Simulation summary

Compound  System  Theory  Remark  Energy above the average of the two neighbouring charge states (positive values indicate a form that is never stable) [eV]
amorphous In-Ga-Zn oxide (In:Ga:Zn = 2:1:3)  O vacancy (charge +1; the missing O was bonded to 1 Ga and 2 Zn; nearest metals Ga at 1.7 Å, Zn at 2.0 Å, Zn at 2.1 Å, Zn at 3.0 Å and Ga at 3.5 Å)  HSE  not checked against measurements; a learned potential made the glass  0.61
amorphous In-Zn oxide (In:Zn = 5:1)  O vacancy (charge +1; the missing O was bonded to 1 In and 2 Zn; nearest metals In at 1.7 Å, Zn at 2.1 Å, Zn at 2.7 Å, In at 3.6 Å and In at 3.6 Å)  HSE  not checked against measurements; a learned potential made the glass  0.37
amorphous phase of In-Ga-Zn-O with 1:2:1 cation stoichiometry  O vacancy holding one H (charge 0; as H on metal; the missing O was bonded to 1 In and 2 Ga; nearest metals In at 1.7 Å, Ga at 1.8 Å, In at 2.7 Å, Ga at 2.8 Å and Ga at 3.3 Å)  HSE  not checked against measurements; a learned potential made the glass; it may ionize in a larger cell  1.04
amorphous gallium zinc oxide with an atomic Ga:Zn ratio of 5:1  O vacancy holding two H (charge +1; as one H on metal and a hydroxyl; the missing O was bonded to 3 Ga; nearest metals Ga at 1.8 Å, Ga at 1.9 Å, Ga at 2.3 Å, Zn at 2.8 Å and Ga at 3.0 Å)  HSE  not checked against measurements; a learned potential made the glass  0.66
amorphous In-Zn oxide (In:Zn = 1:5)  O vacancy (charge +1; the missing O was bonded to 4 Zn; nearest metals Zn at 1.9 Å, Zn at 1.9 Å, Zn at 2.0 Å, Zn at 2.1 Å and Zn at 3.5 Å)  HSE  not checked against measurements; a learned potential made the glass; it may ionize in a larger cell  1.31
amorphous phase of In-Ga-Zn-O with 2:1:1 cation stoichiometry  O vacancy (charge +1; the missing O was bonded to 3 In and 1 Zn; nearest metals In at 1.9 Å, Zn at 2.2 Å, In at 2.3 Å, In at 2.4 Å and Ga at 3.3 Å)  HSE  not checked against measurements; a learned potential made the glass  1.20
a-InGaZnO₄ at a low density of 5.53 g/cm³  O vacancy (charge +1; the missing O was bonded to 2 In and 1 Ga; nearest metals In at 2.0 Å, In at 2.2 Å, Ga at 2.8 Å, Zn at 3.8 Å and Zn at 4.0 Å)  HSE  not checked against measurements; a learned potential made the glass  0.92
amorphous In-Zn oxide (In:Zn = 1:3)  O vacancy holding one H (charge 0; as H on metal; the missing O was bonded to 2 In and 2 Zn; nearest metals Zn at 2.0 Å, In at 2.1 Å, In at 2.4 Å, Zn at 3.0 Å and Zn at 3.1 Å)  HSE  not checked against measurements; a learned potential made the glass  1.30
amorphous-phase Ga₂O₃  O vacancy (charge +1; the missing O was bonded to 2 Ga; nearest metals Ga at 1.7 Å, Ga at 1.9 Å, Ga at 3.0 Å, Ga at 3.5 Å and Ga at 3.6 Å)  HSE  not checked against measurements; a learned potential made the glass  1.58
amorphous gallium zinc oxide with an atomic Ga:Zn ratio of 1:1  O vacancy (charge +1; the missing O was bonded to 1 Ga and 3 Zn; nearest metals Zn at 1.6 Å, Zn at 1.7 Å, Zn at 2.4 Å, Ga at 3.1 Å and Ga at 3.3 Å)  HSE  not checked against measurements; a learned potential made the glass  0.44
amorphous In-Ga oxide (In:Ga = 3:1)  O vacancy (charge +1; the missing O was bonded to 3 In and 1 Ga; nearest metals Ga at 1.9 Å, In at 2.1 Å, In at 2.4 Å, In at 2.5 Å and In at 3.7 Å)  HSE  not checked against measurements; a learned potential made the glass  0.99
amorphous indium zinc oxide with an atomic In:Zn ratio of 1:1  O vacancy (charge +1; the missing O was bonded to 2 In and 3 Zn; nearest metals Zn at 1.9 Å, In at 2.2 Å, Zn at 2.4 Å, Zn at 2.6 Å and In at 2.6 Å)  HSE  not checked against measurements; a learned potential made the glass; it may ionize in a larger cell  0.37